Calculated properties

[r²SCAN] MnCo2As [I-4]: maximum local moment m_max = 3.29 Bohr magnetons, saturation magnetisation μ_0M_s = 1.44 T, magnitude of the spin polarization at the Fermi level = 26 %, ferromagnetic stabilization energy relative to the lowest competing magnetic order = 22 meV per magnetic atom
[r²SCAN] Cr6Pt [P4/mmm]: maximum local moment m_max = 3.31 Bohr magnetons, saturation magnetisation μ_0M_s = 0.07 T, magnitude of the spin polarization at the Fermi level = 6 %
[r²SCAN] MnZrGeN3 [Pc]: maximum local moment m_max = 3.86 Bohr magnetons, saturation magnetisation μ_0M_s = 0.00 T, magnitude of the spin polarization at the Fermi level = 0.00 %, ferromagnetic stabilization energy relative to the lowest competing magnetic order = -181 meV per magnetic atom
[r²SCAN] Au2RuO5 [Pmma]: maximum local moment m_max = 0.48 Bohr magnetons, saturation magnetisation μ_0M_s = 0.00 T, magnitude of the spin polarization at the Fermi level = 0.00 %, ferromagnetic stabilization energy relative to the lowest competing magnetic order = -16 meV per magnetic atom